Calculated properties

crystal & space group & case & theory & remark & isotropic HFCC of ²⁹Si [MHz] & ²⁹Si anisotropic HFCC A_aniso (A∥ = A_iso + 2A_aniso) [MHz] \\
\hline
diamond cubic Si & - & Ga_{Si}-V_{Si} complex, charge 0, spin 1/2, about Cs symmetry, nucleus: Si with 4 Si at 2.36 Å, 5.91 Å from the atom with the most spin, mean of 2 alike & HSE06 hybrid DFT & the isotropic part lacks core polarization & -11.1 & -1.96 \\
4H-SiC & P6_3mc & O_{C}-F_{i} complex, 4H polytype, charge 0, spin 1/2, on the quasi-cubic site of C, about Cs symmetry, nucleus: Si with 3 C at 1.84 to 1.85 Å and 1 F at 1.98 Å, with the most spin & PBEsol on HSE06 geometries & the isotropic part lacks core polarization & -57.7 & -37.0 \\
alpha-quartz SiO2 & - & N_{O}-F_{i} complex, charge -1, spin 1/2, about C1 symmetry, nucleus: Si with 3 O at 1.66 to 1.72 Å, 1 F at 1.72 Å and 1 N at 1.73 Å, 1.73 Å from the atom with the most spin & PBEsol on HSE06 geometries & the isotropic part lacks core polarization & 31.1 & -0.99 \\
beta-Si3N4 & - & Fe_{Si}, charge -2, spin 2, about Cs symmetry, nucleus: Si with 4 N at 1.65 to 1.76 Å, 3.02 Å from the atom with the most spin, mean of 2 alike & HSE06 hybrid DFT & the isotropic part lacks core polarization & -1.31 & -0.58 \\